Computed values

Ni<sub>6</sub>Rh<sub>3</sub>V<sub>2</sub>Ta [C2/m], +4.5% isotropic strain within the (100) plane by PBEsol -> electronic DOS in a window of about ±0.4 eV centered on the Fermi energy 1.028 states/eV per atom, strain-induced change in total energy 66.42 meV per atom, half-trace of the in-plane stress tensor (compression negative) 17.95 GPa
Y<sub>2</sub>SrS<sub>3</sub> [P-3m1], initial symmetry P-3m1, configuration 1 by rSCAN -> electronic DOS in a window of about ±0.4 eV centered on the Fermi energy 0.345 states/eV per atom
Al<sub>6</sub>Co<sub>5</sub> [Immm], under uniaxial strain of -0.8% in the [100] direction by HSE06 -> electronic DOS in a window of about ±0.4 eV centered on the Fermi energy 0.249 states/eV per atom, strain-induced change in total energy 0.826 meV per atom, uniaxial stress (tension positive) -2.739 GPa
ordered TiS<sub>1.25</sub>Te<sub>0.75</sub> [Pm] by r²SCAN+D3(BJ) -> electronic DOS in a window of about ±0.4 eV centered on the Fermi energy 0.351 states/eV per atom
GaMoHf<sub>4</sub> [P4/mcc] by MN15-L -> electronic DOS in a window of about ±0.4 eV centered on the Fermi energy 0.883 states/eV per atom
Co<sub>6</sub>BSnPb [P4/nmm] by mTASK -> electronic DOS in a window of about ±0.4 eV centered on the Fermi energy 0.569 states/eV per atom, spin polarization ratio near the Fermi energy -58.07 %, maximum atom-resolved spin moment 1.670 Bohr magnetons
Sc<sub>3</sub>P<sub>2</sub>Bi [P6<sub>3</sub>/mmc], -4.5% axial strain along [0001] at fixed cross-section by r2SCAN (remark: doubtful: the average over energy may be far from the value at the Fermi level itself, and can even change the other way) -> electronic DOS in a window of about ±0.4 eV centered on the Fermi energy 0.332 states/eV per atom
Pt<sub>3</sub>PdSi<sub>4</sub> [Cc] by PBEsol -> electronic DOS in a window of about ±0.4 eV centered on the Fermi energy 0.246 states/eV per atom, energy per atom referenced to the Pm atomic arrangement -1.146 meV per atom
ZrGe<sub>5</sub>As<sub>8</sub> [I-4] by PBEsol -> electronic DOS in a window of about ±0.4 eV centered on the Fermi energy 0.353 states/eV per atom
InGa<sub>2</sub>NAs<sub>2</sub> [P3m1] by r2SCAN -> electronic DOS in a window of about ±0.4 eV centered on the Fermi energy 0.119 states/eV per atom
LuLa<sub>5</sub>Sb<sub>6</sub> [C2/m] by TM -> electronic DOS in a window of about ±0.4 eV centered on the Fermi energy 0.186 states/eV per atom
Fe<sub>4</sub>B<sub>3</sub> [C2/c], +3% shear, axes [001] and [010] by LDA -> electronic DOS in a window of about ±0.4 eV centered on the Fermi energy 0.637 states/eV per atom, spin polarization ratio near the Fermi energy -33.02 %, maximum atom-resolved spin moment 1.873 Bohr magnetons
Ag<sub>4</sub>Y<sub>3</sub>LaO<sub>4</sub> [I4mm], -1% isotropic strain within the (100) plane by r2SCAN -> electronic DOS in a window of about ±0.4 eV centered on the Fermi energy 0.196 states/eV per atom, strain-induced change in total energy 2.124 meV per atom, half-trace of the in-plane stress tensor (compression negative) -1.664 GPa
Zn<sub>2</sub>SbTi<sub>3</sub>O<sub>8</sub> [R-3m] by optB88-vdW -> electronic DOS in a window of about ±0.4 eV centered on the Fermi energy 0.369 states/eV per atom
Pt<sub>6</sub>GeSi<sub>2</sub> [Cmmm] by PBEsol -> electronic DOS in a window of about ±0.4 eV centered on the Fermi energy 0.268 states/eV per atom, energy per atom referenced to the Fmmm atomic arrangement -3.549 meV per atom
ZnAuLa [Pnma] by r²SCAN+SOC -> electronic DOS in a window of about ±0.4 eV centered on the Fermi energy 0.642 states/eV per atom